Calculated properties

Crystal; Space group; Case; Method; Result
SrCuGe; #129; Cu-site Ni, 1 out of 8; r2SCAN; "lattice constant a 4.359 Å; lattice constant c 7.059 Å; mean distance from the doped site to its 4 nearest neighbours 2.459 Å; change in volume per atom -0.392 %"
Y5Ge3; P63/mcm; -; HISS; density of states within about 0.4 eV of the Fermi level 0.391 states/eV per atom
In₃AlSb₄; #160; Sb-site Se (site 2 of 8), Se doping level: 4.17%; r2SCAN; calculated gap between filled and empty levels 0.000 eV
Pd₃Al; #140; -; r²SCAN-L; density of states within about 0.2 eV of the Fermi level 0.494 states/eV per atom
K₂WO₃S; #2; S-site P, 1 out of 4; HISS; "calculated gap between filled and empty levels 2.044 eV; net spin moment of the cell 1 μB; largest spin moment on one atom 0.455 μB"
Mg2Pt3Si; R-3m; Cu substituting for Mg, 1 in 8; PBEsol; density of states within about 0.4 eV of the Fermi level 0.253 states/eV per atom
In3AlPSb3; R3m; -; PET-OMAD-S (machine-learned potential); "shear modulus (Hill average) 22.73 GPa; Young's modulus (Hill average) 58.72 GPa; elastic constant C11 80.93 GPa; elastic constant C12 29.94 GPa; elastic constant C13 27.46 GPa; elastic constant C33 91.11 GPa"
Cu3Zn; I4/mmm; Li substituting for Zn, 1 in 9; r2SCAN; substitution energy 0.22 eV
Cr2ZnN; Cmcm; -; MACE-MPA-0 (machine-learned potential); volume 11.1 Å³/atom
Zr2Si; I4/mcm; Ru substituting for Si, 1 in 8; HSE06; substitution energy 2.04 eV
Au₂Cu₃Al₂; #12; (001) slab, film 18.9 angstroms in thickness; r²SCAN+SOC; density of states within about 0.2 eV of the Fermi level 0.309 states/eV per atom
PdNi₅; #164; (101̄0) slab, film 4.4 angstroms in thickness; r2SCAN; "density of states within about 0.2 eV of the Fermi level 1.070 states/eV per atom; spin polarisation near the Fermi level -73.16 %; largest spin moment on one atom 1.040 μB"